We ran DFT-r2SCAN on an O atom (neighbours Ga at 1.89 Å (which has 4 O), Zn at 2.11 Å (5 O), In at 2.15 Å (5 O), In at 2.54 Å (6 O); 2.41 Å from the defect) at interstitial H (charge -1; as H on metal; nearest metals Zn at 1.8 Å, Ga at 1.8 Å, In at 2.1 Å, In at 2.7 Å and Zn at 3.1 Å) in a-InGaZnO4 (remark: such values missed their lab check; a learned potential made the glass; usually not the lowest form at this charge; the sign means little, as η is near 1) and found that its C_Q (e²qQ/h) of ¹⁷O is 3.78 MHz and its ηQ is 0.85. When Na_i in α-quartz silicon(IV) oxide (charge 0, spin 1/2, about C1 symmetry, nucleus: O with 2 Si at 1.60 to 1.76 Å and 1 Na at 2.42 Å, 1.76 Å from the atom with the most spin) is calculated with DFT-HSE06 (remark: this charge is never the stable one), the ¹⁷O A-tensor eigenvalue of smallest magnitude is -107 MHz, the intermediate-magnitude principal value of the ¹⁷O hyperfine tensor is -109 MHz, the ¹⁷O principal hyperfine coupling constant (largest in magnitude) is -164 MHz and the core correction A1c to the ¹⁷O Fermi-contact hyperfine coupling is 12.9 MHz.